First-principles data

compound & theory & areal energy density of the interface [J m-2] \\
\hline
Tl/ZnS(001) metal-semiconductor junction & r2SCAN meta-GGA & 0.265 \\
Sb on ZnS(110) & r2SCAN meta-GGA & 0.649 \\
RhSi/ZnS(110) metal-semiconductor junction & r2SCAN meta-GGA & 1.61 \\
Re/BeTe(001) metal-semiconductor junction & r2SCAN meta-GGA & 1.97 \\
Dy/BeTe(110) metal-semiconductor junction & r2SCAN meta-GGA & -2.04 \\
ErAs on BeTe(110) & r2SCAN meta-GGA & -0.206 \\
MoSi$_{2}$/Si(111) metal-semiconductor junction & r2SCAN meta-GGA & 1.71 \\
Ho on BeTe(001) & r2SCAN meta-GGA & -1.21 \\
CoGa on InAs(110) & r2SCAN meta-GGA & 0.874 \\
Eu/ZnS(110) metal-semiconductor junction & r2SCAN meta-GGA & -4.09 \\
Pd$_{2}$Si/InAs(100) metal-semiconductor junction & r2SCAN meta-GGA & 0.781 \\
IrGe/InP(110) metal-semiconductor junction & r2SCAN meta-GGA & 0.826 \\
Eu/InAs(110) metal-semiconductor junction & r2SCAN meta-GGA & -3.37 \\
Zr/Ge(110) metal-semiconductor junction & r2SCAN meta-GGA & -1.68 \\
Sc on CdZnTe2(001) & r2SCAN meta-GGA & -1.36 \\
TaGe$_{2}$/Si(111) metal-semiconductor junction & r2SCAN meta-GGA & 1.23 \\
IrO2 on Si(110) & r2SCAN meta-GGA & -6.11 \\
Os on BAs(110) & r2SCAN meta-GGA & 2.00 \\
TiAl/GaAs(110) metal-semiconductor junction & r2SCAN meta-GGA & 0.0176 \\
V$_{5}$Si$_{3}$/Ge(100) metal-semiconductor junction & r2SCAN meta-GGA & 1.53 \\
RhSi/InGaAs$_{2}$(001) metal-semiconductor junction & r2SCAN meta-GGA & 1.29 \\
Mo/GaP(110) metal-semiconductor junction & r2SCAN meta-GGA & 1.17 \\
Pb/GaP(110) metal-semiconductor junction & r2SCAN meta-GGA & 0.757 \\
Rh$_{2}$Si/InAs(110) metal-semiconductor junction & r2SCAN meta-GGA & 0.983 \\